PBE0-D3(BJ) predicts that the gas-phase reaction WF5 → WF4 + F has a bond dissociation enthalpy at 298 K of 453.0 kJ/mol and a reaction entropy at 298 K and 1 bar of 116 J/(mol K).
r2SCAN-D4//PBE0-D3(BJ) predicts that the gas-phase reaction InH2(NEt2) → InH(NEt2) + H (remark: not checked against measurements) has a bond dissociation enthalpy at 298 K of 286.8 kJ/mol.
PBE0-D3(BJ) predicts that the gas-phase reaction YCl2Br → YCl2 + Br (remark: not checked against measurements) has a bond dissociation enthalpy at 298 K of 444.7 kJ/mol and a reaction entropy at 298 K and 1 bar of 125 J/(mol K).
ωB97M(2)//PBE0-D3(BJ) predicts that the gas-phase reaction MoF4Cl → MoF4 + Cl has a bond dissociation enthalpy at 298 K of 265.6 kJ/mol.
PBE0-D3(BJ) gives the gas-phase reaction Ir(EtCp)(CO)2 → Ir(EtCp)(CO) + CO (remark: not checked against measurements; a ground state's spin is unsure) a bond dissociation enthalpy at 298 K of 297.2 kJ/mol and a reaction entropy at 298 K and 1 bar of 168 J/(mol K).
ωB97M-V//PBE0-D3(BJ) predicts that the gas-phase reaction SiMe3(NEtMe) → SiMe3 + NEtMe (remark: not checked against measurements) has a bond dissociation enthalpy at 298 K of 400.8 kJ/mol, a Gibbs energy of reaction at 298 K and 1 bar of 344 kJ/mol, a Gibbs energy of reaction at 500 K and 1 bar of 305 kJ/mol and a Gibbs energy of reaction at 700 K and 1 bar of 267 kJ/mol.
CCSD(T)//PBE0-D3(BJ) predicts that the gas-phase reaction AlCp3 → AlCp2 + Cp (remark: not checked against measurements) has a bond dissociation enthalpy at 298 K of 269.5 kJ/mol.
ωB97M(2)//PBE0-D3(BJ) gives the gas-phase reaction RhCp(CO)(thf) → RhCp(thf) + CO (thf: tetrahydrofuran) (remark: not checked against measurements) a bond dissociation enthalpy at 298 K of 227.2 kJ/mol.
ωB97M(2)//PBE0-D3(BJ) predicts that the gas-phase reaction Ir(iPr-amd)(cod) → Ir(iPr-amd) + cod (cod: 1,5-cyclooctadiene, iPr-amd: N,N'-diisopropylacetamidinato) (remark: not checked against measurements) has a bond dissociation enthalpy at 298 K of 500.8 kJ/mol.
PBE0-D3(BJ) predicts that the gas-phase reaction CrBr2 → CrBr + Br has a bond dissociation enthalpy at 298 K of 301.8 kJ/mol and a reaction entropy at 298 K and 1 bar of 110 J/(mol K).
PBE0-D3(BJ) gives the gas-phase reaction Sn(iPr)(NMe2)3 → Sn(NMe2)3 + iPr a bond dissociation enthalpy at 298 K of 210.3 kJ/mol and a reaction entropy at 298 K and 1 bar of 198 J/(mol K).
CCSD(T)//PBE0-D3(BJ) gives the gas-phase reaction AsMe2(OMe) → AsMe2 + OMe (remark: not checked against measurements) a bond dissociation enthalpy at 298 K of 302.2 kJ/mol.
CCSD(T)//PBE0-D3(BJ) predicts that the gas-phase reaction Ge(dmae)2 → Ge(dmae) + dmae (dmae: 2-dimethylaminoethoxo) (remark: not checked against measurements) has a bond dissociation enthalpy at 298 K of 408.9 kJ/mol.
ωB97M-V//PBE0-D3(BJ) gives the gas-phase reaction Ca(OiPr)2 → Ca(OiPr) + OiPr (remark: not checked against measurements) a bond dissociation enthalpy at 298 K of 408.6 kJ/mol, a Gibbs energy of reaction at 298 K and 1 bar of 362 kJ/mol, a Gibbs energy of reaction at 500 K and 1 bar of 327 kJ/mol and a Gibbs energy of reaction at 700 K and 1 bar of 293 kJ/mol.
ωB97M(2)//PBE0-D3(BJ) gives the gas-phase reaction SO2Cl2 → SOCl2 + O (remark: not checked against measurements) a bond dissociation enthalpy at 298 K of 392.1 kJ/mol.
ωB97M(2)//PBE0-D3(BJ) predicts that the gas-phase reaction SnH3(SiH3) → SnH3 + SiH3 has a bond dissociation enthalpy at 298 K of 281.5 kJ/mol.
ωB97M-V//PBE0-D3(BJ) predicts that the gas-phase reaction MgCp(CF3) → MgCp + CF3 (remark: not checked against measurements) has a bond dissociation enthalpy at 298 K of 304.7 kJ/mol, a Gibbs energy of reaction at 298 K and 1 bar of 262 kJ/mol, a Gibbs energy of reaction at 500 K and 1 bar of 231 kJ/mol and a Gibbs energy of reaction at 700 K and 1 bar of 200 kJ/mol.
ωB97M-V//PBE0-D3(BJ) gives the gas-phase reaction TiCp2Me2 → TiCpMe2 + Cp (remark: not checked against measurements; unsure, as CCSD(T) disagrees) a bond dissociation enthalpy at 298 K of 307.5 kJ/mol, a Gibbs energy of reaction at 298 K and 1 bar of 230 kJ/mol, a Gibbs energy of reaction at 500 K and 1 bar of 181 kJ/mol and a Gibbs energy of reaction at 700 K and 1 bar of 133 kJ/mol.
ωB97M(2)//PBE0-D3(BJ) gives the gas-phase reaction GeMeCl3 → GeMeCl2 + Cl a bond dissociation enthalpy at 298 K of 396.9 kJ/mol.
r2SCAN-D4//PBE0-D3(BJ) predicts that the gas-phase reaction Ru(CO)4(PMe3) → Ru(CO)3(PMe3) + CO (remark: this method missed its lab check) has a bond dissociation enthalpy at 298 K of 162.8 kJ/mol.
ωB97M-V//PBE0-D3(BJ) in PySCF gives the gas-phase reaction Li(Me-amd) → Li + Me-amd (Me-amd: N,N'-dimethylacetamidinato) (remark: not checked against measurements) a bond dissociation enthalpy at 298 K of 372.4 kJ/mol.
CCSD(T)//PBE0-D3(BJ) predicts that the gas-phase reaction AlCl2(NHEt) → AlCl2 + NHEt (remark: not checked against measurements) has a bond dissociation enthalpy at 298 K of 421.3 kJ/mol.
ωB97M(2)//PBE0-D3(BJ) predicts that the gas-phase reaction Zr(MeCp)2Me(OMe) → Zr(MeCp)2Me + OMe (remark: not checked against measurements) has a bond dissociation enthalpy at 298 K of 430.5 kJ/mol.
ωB97M(2)//PBE0-D3(BJ) predicts that the gas-phase reaction WOCl4(thf) → WOCl4 + THF (thf: tetrahydrofuran) (remark: this method missed its lab check) has a bond dissociation enthalpy at 298 K of 91.0 kJ/mol.